DFT results

glassy Ga2O3, Ga atom (bonded to 5 O; 3.68 Å from the defect) at an O vacancy with one H 2.1 Å away (charge -1; as H on metal; the missing O was bonded to 3 Ga; the metals nearest to the vacant site are Ga at 1.4 Å, Ga at 1.6 Å, Ga at 2.2 Å, Ga at 3.2 Å and Ga at 3.6 Å) by DFT (r2SCAN) (remark: such values missed their lab check; a learned potential made the glass; metals trap two of the electrons) => ⁷¹Ga quadrupolar coupling constant C_Q 11.3 MHz, electric-field-gradient (EFG) asymmetry η 0.35
amorphous Ga-Zn-O with Ga:Zn = 5:1, Ga atom (bonded to 4 O at 1.79 to 1.88 Å) (the higher in coupling of 2 such), pristine, quenched model 8 by DFT (r2SCAN) (remark: such values missed their lab check; a learned potential made the glass) => ⁷¹Ga quadrupolar coupling constant C_Q -18.4 MHz, electric-field-gradient (EFG) asymmetry η 0.89